Simulation summary

Sn3Ca2O8 [No. 186]; r2SCAN meta-GGA; modulus of rigidity (G): 38 GPa; Young's modulus E: 103 GPa